## RhNiZn₂ [No. 225]
vdW-DF3-opt2 results
density of states within about 0.2 eV of the Fermi level: 0.345 states/eV per atom
mean Fermi velocity: 5.476 10⁵ m/s

## GdSn₂ [No. 63], (010) surface plane, 8.1 Å film
DFT-PBEsol results
density of states within about 0.2 eV of the Fermi level: 0.793 states/eV per atom
spin polarisation near the Fermi level: -32.97 %
largest spin moment on one atom: 6.835 μB

## Hf₃RuZn₂, slab model of the (110) surface, about 9 Å thick
HLE17 results
density of states within about 0.2 eV of the Fermi level: 0.733 states/eV per atom

## NbSnSe4 [C2/m], sheet, 1 layer
r²SCAN+D3(BJ) results
density of states within about 0.2 eV of the Fermi level: 0.437 states/eV per atom

## Ti₂Co₃Al [No. 65], (100) surface plane, 6.2 Å film
r²SCAN+rVV10 results
remark: doubtful
density of states within about 0.2 eV of the Fermi level: 0.670 states/eV per atom
spin polarisation near the Fermi level: 2.30 %
largest spin moment on one atom: 1.294 μB

## Pd₇Au₃ [No. 12]
DFT-HSE06 results
density of states within about 0.2 eV of the Fermi level: 0.578 states/eV per atom

## FePtCu₂ [No. 99], (110) surface plane, 5.7 Å film
DFT (LDA) results
density of states within about 0.2 eV of the Fermi level: 0.686 states/eV per atom
spin polarisation near the Fermi level: -42.76 %
largest spin moment on one atom: 3.061 μB

## Ba₂Pd₆AlSb [No. 166], (112̄0) surface plane, 6.8 Å film
DFT-PBEsol results
remark: doubtful: the cells may differ in a second way, such as a distortion that only some of them made, so their differences needn't come from the stated change
density of states within about 0.2 eV of the Fermi level: 0.448 states/eV per atom